Simulation summary

Q: What does optB86b-vdW give for an antiparallel bilayer of GaSe-type AlSe on SnS2 sliding from AbC AccA to AbC BaaB stacking (sites lettered from the bottom, anions in capitals, strained to a common lattice) (remark: not checked against measurements; sensitive to the choice of valence shells)?
A: The interlayer binding energy (in AbC AccA stacking) is 19.65 meV/Å², the sliding energy barrier per cell from AbC AccA stacking is 18.66 meV per unit cell, the energy barrier per interface area for sliding out of AbC AccA stacking is 1.565 meV Å⁻², the E_barrier for interlayer sliding out of AbC BaaB stacking is 11.78 meV per unit cell and the peak shear stress between the layers when sliding away from AbC AccA stacking is 337 MPa.

Q: What does optB86b-vdW give for a bilayer of α-In2Se3-type Ga2S3 (fourfold side down) on α-In2Se3-type Ga2S3 (fourfold side up) sliding from AcBbA BaAcB to AcBbA CbBaC stacking (sites lettered from the bottom, anions in capitals) (remark: not checked against measurements; this method probably binds layers somewhat too strongly)?
A: The interlayer binding energy (in AcBbA CbBaC stacking) is 19.43 meV/Å².

Task: estimate the optB86b-vdW result for a heterostructure of monolayer PtSe2 on polar monolayer CuBiP2S6 (√3×√3 on 1×1 cells, rotated by 30°, the polar layer strained to fit, the polar layer's dipole towards PtSe2, which lies on its side with the Cu) (remark: not checked against measurements; sensitive to the choice of valence shells).
Answer: interlayer binding energy E_b 21.76 meV Å⁻² and spacing of the atomic planes bounding the van der Waals gap 2.900 Å

Q: What does rev-vdW-DF2 give for a bilayer of GaSe-type Ga2SSe (S-Ga-Ga-Se from the bottom) on HfS2 sliding from AbC AbbA to AbC BccB stacking (sites lettered from the bottom, anions in capitals, strained to a common lattice) (remark: not checked against measurements; sensitive to the choice of valence shells)?
A: The interlayer binding energy (in AbC AbbA stacking) is 17.32 meV/Å², the sliding barrier per unit cell out of AbC AbbA stacking is 22.25 meV per unit cell, the sliding energy barrier per unit area out of AbC AbbA stacking is 1.924 meV Å⁻², the ΔE_s per unit cell, starting from AbC BccB stacking is 6.99 meV per unit cell and the peak interlayer shear stress (out of AbC AbbA stacking) is 407 MPa.

Task: estimate the r²SCAN+rVV10 result for a bilayer of ZrSSe (Se-Zr-S from the bottom) on SnSe2 sliding from AbC AcB to AbC BaC stacking (sites lettered from the bottom, anions in capitals, strained to a common lattice) (remark: not checked against measurements).
Answer: interlayer binding energy per unit area for the AbC BaC stacking 16.62 meV Å⁻², interlayer sliding energy barrier E_b from AbC BaC stacking order 18.98 meV per unit cell, areal sliding energy barrier out of AbC BaC stacking 1.539 meV Å⁻², interlayer sliding energy barrier E_b from AbC AcB stacking order 9.28 meV per unit cell and τ_max for interlayer sliding out of AbC BaC stacking 332 MPa

Q: What does rev-vdW-DF2 give for a 5-layer MoS2 film in AbA BcB CbC BcB CaC stacking (anions uppercase, cations lowercase) (sites lettered from the bottom, anions in capitals) (remark: not checked against measurements; this method probably binds layers somewhat too strongly)?
A: The interlayer binding energy per van der Waals gap is 22.71 meV Å⁻².

Q: What does DFT-LDA give for a bilayer of PtSSe (Se-Pt-S from the bottom) on H-MoTe2 sliding from AbA BaC to AbA CbA stacking (sites lettered from the bottom, anions in capitals, strained to a common lattice) (remark: not checked against measurements; the LDA lacks long-range dispersion)?
A: The binding energy between AbA BaC-stacked layers is 13.75 meV Å⁻².

Task: estimate the optB86b-vdW result for a bilayer of ZrSSe (Se-Zr-S from the bottom) on HfSe2 sliding from AbC AbC to AbC BcA stacking (sites lettered from the bottom, anions in capitals, strained to a common lattice) (remark: not checked against measurements; sensitive to the choice of valence shells).
Answer: AbC AbC-stacked interlayer binding energy 22.94 meV Å⁻², energy barrier for sliding out of AbC AbC stacking 35.92 meV per unit cell, areal energy barrier to sliding, leaving the AbC AbC stacking configuration 3.000 meV Å⁻², sliding barrier out of AbC BcA stacking 2.93 meV per unit cell and peak interlayer shear stress out of AbC AbC stacking 548 MPa

Task: estimate the rev-vdW-DF2 result for a ZrSSe (Se-Zr-S from the bottom) on SnS2 bilayer sliding from AbC AbC to AbC BcA stacking (sites lettered from the bottom, anions in capitals, strained to a common lattice) (remark: not checked against measurements; sensitive to the choice of valence shells).
Answer: AbC AbC-stacked interlayer binding energy 19.20 meV Å⁻², energy barrier for sliding out of AbC AbC stacking 28.96 meV per unit cell, areal energy barrier to sliding, leaving the AbC AbC stacking configuration 2.450 meV Å⁻², sliding barrier out of AbC BcA stacking 8.21 meV per unit cell and peak interlayer shear stress out of AbC AbC stacking 500 MPa

Task: estimate the rev-vdW-DF2 result for a WS2-MoS2-WS2 sandwich structure with AbA-BaB-AbA stacking order (sites lettered from the bottom, anions in capitals, strained to a common lattice) (remark: not checked against measurements; this method probably binds layers somewhat too strongly).
Answer: interlayer binding energy per van der Waals gap 22.80 meV Å⁻²

Task: estimate the rev-vdW-DF2 result for a bilayer of BiTeCl (Te-Bi-Cl from the bottom) on BiTeCl (Cl-Bi-Te from the bottom) sliding from AcB CaB to AcB AbC stacking (sites lettered from the bottom, anions in capitals) (remark: not checked against measurements; sensitive to the choice of valence shells).
Answer: interlayer binding energy E_b 16.71 meV Å⁻², activation energy for interlayer sliding 24.85 meV per unit cell, interlayer sliding barrier per unit area 1.589 meV Å⁻² and maximum lateral force per unit area during interlayer sliding 331 MPa

Q: What does rev-vdW-DF2 give for a 4-layer stack of WSi2N4 in AbBcBbA BcCaCcB AbBcBbA BcCaCcB stacking (sites lettered from the bottom, anions in capitals) (remark: not checked against measurements; this method probably binds layers somewhat too strongly)?
A: The interlayer binding energy per van der Waals gap is 23.63 meV Å⁻².

Task: estimate the optB86b-vdW result for an antiparallel bilayer of PtS2 on GaS sliding from AbbA BaC to AbbA CbA stacking (sites lettered from the bottom, anions in capitals, strained to a common lattice) (remark: not checked against measurements; this method probably binds layers somewhat too strongly).
Answer: interlayer binding energy (in AbbA CbA stacking) 20.79 meV/Å², sliding barrier out of AbbA CbA stacking 21.11 meV per unit cell, sliding barrier per area (out of AbbA CbA stacking) 1.916 meV/Å² and sliding barrier starting from the AbbA BaC stacking configuration 12.52 meV per unit cell

Q: What does optB86b-vdW give for a bilayer of ZrSSe (S-Zr-Se from the bottom) on GaSe sliding from AbbA BcA to AbbA CaB stacking (sites lettered from the bottom, anions in capitals, strained to a common lattice) (remark: not checked against measurements; sensitive to the choice of valence shells)?
A: The interlayer binding energy (in AbbA BcA stacking) is 20.25 meV/Å², the sliding barrier out of AbbA BcA stacking is 21.21 meV per unit cell, the sliding barrier per area (out of AbbA BcA stacking) is 1.750 meV/Å², the sliding barrier starting from the AbbA CaB stacking configuration is 6.18 meV per unit cell and the peak interlayer shear stress (out of AbbA BcA stacking) is 344 MPa.

Task: estimate the DFT-LDA result for 4L GaSe (AbbA/BaaB/AccA/CaaC) (sites lettered from the bottom, anions in capitals) (remark: not checked against measurements; the LDA lacks long-range dispersion).
Answer: interlayer binding energy per van der Waals gap 8.82 meV Å⁻²

Q: What does optB86b-vdW give for a heterostructure of monolayer ZrS2 on polar monolayer CuBiP2S6 (√3×√3 on 1×1 cells, rotated by 30°, the polar layer strained to fit, the polar layer's dipole away from ZrS2, which lies on its side without the Cu) (remark: not checked against measurements; this method probably binds layers somewhat too strongly)?
A: The interlayer binding energy E_b is 20.53 meV Å⁻².